Computed values

Crystal  Space group  Case  Functional  Remark  Result
unpassivated (010)-oriented NiSi (Pnma axes, with b the smallest lattice constant)  -  reaction Ru(tmm)(CO)3 → Ru(tmm)(CO)2* + CO* (with further changes of bonds; Ru(tmm)(CO)3 = tricarbonyl(trimethylenemethane)ruthenium), 1.13 nm² supercell  r2SCAN+rVV10  the slab has a lower form  partial charge of the reacting Ru atom at the transition state from Bader analysis 0.60 e; partial charge of the reacting C atom at the transition state from Bader analysis -0.15 e
MoP  P-6m2, #187  Co diffusion via vacancies, substituting for P, as a complex with a vacant P site  DFT (r2SCAN)  not checked against measurements  Eb(solute–vacancy), with Eb > 0 for attraction 0.01 eV
bare Rh(111) surface  -  Cl atom (in Cl5W; bonded to W) of reacted WCl6 (split into Cl5W (on Rh) and Cl (on Rh)), surface coverage 1.01 nm⁻²  RPBE ΔSCF on r2SCAN+rVV10 geometries  not checked against measurements; other products may be lower; a charge-transfer final state, so the main line may lie higher  Cl 2p3/2 binding energy shift relative to Cl bonded to W in gas-phase WCl6 (work function of the adsorbate-free surface added) -2.87 eV
near-interfacial V_O in an amorphous SiO2/InGaZnO4 bilayer, both layers amorphous  -  0.7 Å into the amorphous InGaZnO4 from interface 2, total charge +1, reaction: H in the O vacancy → the vacancy + H on a nearby anion  HISS + transition-state theory with a kT/h prefactor  one path at one site in one model; the reactants have a lower arrangement; not checked against measurements  log10 of the forward rate constant (s⁻¹) from the ZPE-corrected barrier at 125 °C -5.9; log10 of the forward rate constant (s⁻¹) from the ZPE-corrected barrier at 400 °C 2.0
bare Ru(0001)  -  surface Ru atom (bonded to H and 9 Ru, and to C of the adsorbate; level with the adsorbate-free surface's top heavy atom; one of 3 alike) beside intact adsorbed (benzene)(1,3-cyclohexadiene)ruthenium, coverage 0.99 per nm²  PBEsol ΔSCF on r2SCAN+rVV10 geometries  its lab check passed, but had no case like this; partly dissociated, with a bond stretched by over 18%; at best metastable, as a reacted form is lower  EB(Ru 3d5/2) (EF = 0, calibrated to one experimental line) 279.74 eV; Ru 3d5/2 chemical shift referenced to the substrate's own Ru 3d5/2 line -0.25 eV
HfO2(-111) (monoclinic, fluorinated, F coverage 18.3 nm⁻²)  -  C atom (bonded to 3 H and Si; one of 3 alike) of intact adsorbed SiMe3Cl, surface coverage 0.76 nm⁻²  PBEsol ΔSCF on r2SCAN+rVV10 geometries  not checked against measurements; the surface is metastable, as it has a lower form; a bond of the surface opens  C 1s core-level shift with respect to C bound to 3 H and Si in gaseous trimethylchlorosilane 0.74 eV
gaseous Ta(NtBu)(OH)3  -  name: (tert-butylimido)trihydroxotantalum  ωB97M-V//ωB97X-D3(BJ)  not checked against measurements  vertical IE 8.95 eV; IP_ad 8.05 eV
amorphous SiO2 with 4.1 OH/nm²  -  reaction O-H* + (O)2SiHCl* → (O)3SiH* + HCl (later ligand exchange; following O-H* + SiHCl3 → O-SiHCl2* + HCl and then O-H* + O-SiHCl2* → (O)2SiHCl* + HCl; the grafted Si is bonded to two O of the surface), 1.45 nm² surface cell  r2SCAN+rVV10  one patch of a glass that a learned potential made  ZPE contribution to the activation energy -0.14 eV
Al-terminated θ-CuAl2(110) / C54 TiSi2(001) junction  -  listed from the bottom up, strained by up to 1.4%, each crystal's close-packed rows turned from the last one's by 1°, with a the shortest axis and c the longest  DFT (r2SCAN)  an idealized interface; a lower structure may exist  interlayer spacing (between the lower CuAl2 and the upper TiSi2) 1.94 Å; smallest nearest-neighbour Al–Si separation between the lower CuAl2 and upper TiSi2 crystals 2.49 Å; smallest nearest-neighbour Al–Ti separation between the lower CuAl2 and upper TiSi2 crystals 2.91 Å; smallest nearest-neighbour Cu–Si separation between the lower CuAl2 and upper TiSi2 crystals 2.43 Å; smallest nearest-neighbour Cu–Ti separation between the lower CuAl2 and upper TiSi2 crystals 2.97 Å
AlH3I(ads) → AlH3(ads) + I(ads) on Al-terminated Al3Ti(110)  -  -  rev-vdW-DF2  -  Al–I distance in the transition state, breaking bond 3.38 Å; magnitude of the imaginary frequency at the transition state in the rigid-slab approximation 28 cm⁻¹; net adsorbate charge at the transition state from Bader analysis -1.80 e; zero-point vibrational energy correction to the forward reaction barrier -0.03 eV
Pd2Si  P-62m, #189  vacant Si site, crystallographic site with 2 equivalent positions per conventional cell, oriented site-symmetry symbol -6..  RPBE + dilute-defect thermodynamics with r2SCAN vibrations  the same calculation in r2SCAN missed its lab check on diffusion in compounds; the vibrations may not be converged with the k-points; the crystal distorts easily, so it may depend on the cell; may be far off, as the crystal is nearly unstable  lg cd at thermal equilibrium, 400 °C, stoichiometric material, cd per lattice site -8.9; base-10 logarithm of the equilibrium number of defects per lattice site at 400 °C in off-stoichiometric material with 0.2 at.% excess palladium -3.7; base-10 logarithm of the equilibrium number of defects per lattice site at 400 °C in off-stoichiometric material with 0.2 at.% excess silicon -15.0
c-Si  -  substitutional C dopant, under the most favourable growth conditions for the dopant, Δμ_C = -0.59 eV and Δμ_Si = 0 eV relative to the elemental phases  r2SCAN with HSE06 band edges  not checked against measurements  defect formation energy ΔHD,q (q = 0, EF = EV) 2.18 eV; defect formation energy E^f for a mid-gap Fermi level 2.18 eV
amorphous-phase In2O3  -  O atom (bonded to 5 In; to 4 In without the defect; 3.39 Å from the defect) at an O vacancy (charge +2; the missing O was bonded to 4 In; nearest metals In at 1.9 Å, In at 2.3 Å, In at 2.6 Å, In at 2.8 Å and In at 3.0 Å)  DFT (r2SCAN)  not checked against measurements; a learned potential made the glass; without the cell's charged background, about 0.2 eV higher per unit of positive charge; with the core hole its sign may differ  O 1s BE shift (initial state only) vs. mean O BE of the defect-free film 0.19 eV; O 1s BE shift (initial state only, same atom, defective minus pristine) 0.15 eV
gas-phase reaction RhH(PF3)4 → Rh(PF3)4 + H  -  -  ωB97M-V//PBE0-D3(BJ)  not checked against measurements  BDE at 298 K 321.2 kJ mol⁻¹; ΔG (298 K, 1 bar) 278 kJ mol⁻¹; ΔG (500 K, 1 bar) 249 kJ mol⁻¹; ΔG (700 K, 1 bar) 219 kJ mol⁻¹
beta-Ga2O3  -  Cu interstitial defect  DD-RSH-CAM  a lower state may be missing; this method missed its lab check on levels  emission FWHM at room temperature for hole capture in charge state +1 0.73 eV
C49 ZrSi2  -  -  DFT (r2SCAN)  not checked against measurements  areal ballistic conductance for transport normal to the (111) plane 0.341 ×10¹⁵ S/m²; orientation-averaged ballistic conductance per unit area 0.311 ×10¹⁵ S/m²
pristine W(100)  -  one impact of a neutral 15 eV He atom, incident along the normal, on a line that passes 1.45 Å from W at the top and 1.70 Å from W at the top, slab at 0 K  r2SCAN molecular dynamics  not checked against measurements; one trajectory, not a mean  no. of slab bonds still broken at the end 0.00
T-phase (P42/nmc) ZrO2 (100) film with 8 layers of metal ions and vacuum on both sides  -  orientation given for a 3.6 × 3.6 × 5.2 Å bulk cell, excess oxygen bound as peroxide, 3 O per 37 Å² cell on each surface  PBEsol on r2SCAN+rVV10 geometries  not checked against measurements; it may have no barrier to the lower form; only metastable  surface energy per unit area (mean of both faces, relative to the crystal and free O2 at 0 K) 1.93 J/m^2; formation energy relative to monoclinic P21/c bulk and gas-phase O2 at 0 K 643.0 meV per cation; absolute vacuum-level difference between the two surfaces 0.00 eV
amorphous Al2O3 with 7.2 OH/nm²  -  reaction [C4H12NSi]* + Mo(C6H6)2 → [C4H12NSi]Mo(C6H6)* + C6H6 at a full inhibitor layer of bis(dimethylamino)dimethylsilane (bound by SiMe2(NMe2)2 + H* → SiC4H12N* + C2H7N; 1.8 per nm²), less one molecule per cell,, 10 Pa gas pressure, 1.11 nm² cell  transition-state theory on optB88-vdW//r2SCAN+rVV10  not checked against measurements; a structure isn't fully relaxed; an unconfirmed saddle; one patch of a glass that a learned potential made; the slab has a lower form; with estimated vibrations  log10 of net reaction events per site per second at 150 °C, disregarding competing reactions -20.9; log10 of net reaction events per site per second at 250 °C, disregarding competing reactions -15.8; log10 of net reaction events per site per second at 350 °C, disregarding competing reactions -13.1
CH4 adsorbed on Si0.5Ge0.5(100)-(2×1), with one Cl on each dimer atom  -  coverage 0.82 per nm², intact  HSE06-D3//r2SCAN+rVV10  not checked against measurements; one random arrangement of the alloy  adsorption energy, defined as E(adsorbate/surface) − E(surface) − E(free adsorbate) -0.12 eV
the reaction Co(PF2)(PF3)* → Co(PF3)* + PF2* on Al/Co-terminated CoAl(110)  -  -  rev-vdW-DF2  this method puts whole depositions too far uphill  reaction energy at infinite separation of the adsorbed species -0.02 eV
Rh(C2H5)Cl2* + H* → RhCl2* + C2H6* on RhAl(110) (Al/Rh termination)  -  -  rev-vdW-DF2  -  Rh–C distance in the transition state, breaking bond 2.21 Å; r(C···H) of the newly forming bond in the transition structure 1.60 Å; magnitude of the imaginary frequency at the transition state in the rigid-slab approximation 850 cm⁻¹; net adsorbate charge at the transition state from Bader analysis -1.31 e; zero-point vibrational energy correction to the forward reaction barrier -0.02 eV
wurtzite-type AlN with magnesium substituted on 8.33% and germanium on 8.33% of the cation sites  -  fully relaxed Al40Mg4Ge4N48 supercell, one special quasi-random structure  DFT-LDA  not checked against measurements  unit-cell parameter a 3.109 Å; unit-cell edge c 4.980 Å
β-Si3N4(0001) with 6.0 NH2 and 6.0 NH per nm²  -  band of the rock of CH3 bonded to Si (mixed with the antisymmetric Si-C stretch of CH3 bonded to Si; the 2nd highest in wavenumber of 3 such; 2 modes per cell) at the reacting site after the step N-H* + SiMe3Cl → N-SiMe3* + HCl, 1.5 nm² cell  DFT (PBEsol)  not checked against measurements; the product may have lower forms; rough, from few k-points  in-plane infrared intensity Ix + Iy per cell 71 km/mol